First-principles data

crystal, space group, system, method, remark, result
MgCdSSe, Pm, "Cl substituting for S (next to 3 Cd and 1 Mg), 1 in 8", DFT-HSE06, doubtful: it includes the strain energy of another functional's geometry, substitutional energy 1.19 eV
CaV₂O₆ (calcium metavanadate), C2/m, "bismuth-for-vanadium substitution, 1 in 6", DFT-r2SCAN, -, a-axis lattice constant 10.17 angstrom; b 3.706 angstrom; lattice parameter c 7.160 angstrom; mean dopant-site bond length (CN = 5) 2.052 angstrom; ΔV/V (per-atom volumes) 2.212 %
Mg₂ZnCd₂O₅, Cm, -, DFT-r2SCAN, -, average electron effective mass 0.24 mₑ
Sc₄Zn₃Al(112̄0) surface, R3̄m, 9.4 Å film, DFT-HSE06, -, calculated VBM–CBM gap 0.00 eV
KZnP, P6₃/mmc, -, BEEF-vdW, doubtful: it includes the strain energy of another functional's geometry, ΔE_f -0.49 eV atom⁻¹
Pb₂SiGeO₆, Fm3̄m, -, CAM-B3LYP, -, V/N 10.8 Å3/atom
In₅AlAs₆, Pm, "neutral arsenic vacancy (site 3 of 6), 24-atom cell, from the pure elements", DFT-HSE06, doubtful: it includes the strain energy of another functional's geometry, E_f 2.86 eV
NaN₃ (sodium azide), R3̄m, "(101̄0)-oriented surface, 10.5 Å film", r2SCAN+rVV10, -, E_vac − E_VBM 3.96 eV
BiIn₃Sb₂Te₉, Cm, "nanosheet, 1 layer", PET-OMat-S (machine-learned potential), doubtful: it includes the strain energy of another functional's geometry, ΔE_f -0.20 eV atom⁻¹
KNaLaNbO5, P4/nmm, "Sn substituting for Nb, 1 in 4", DFT-r2SCAN, -, substitutional energy 7.26 eV
Ca4GeTe4S, I4, -, DFT-PBEsol, -, ΔE_f -1.38 eV atom⁻¹
SrRhAs(112̄0) surface, P6₃/mmc, 4.2 Å film, TM, -, density of states within about 0.2 eV of the Fermi energy 0.800 states/eV per atom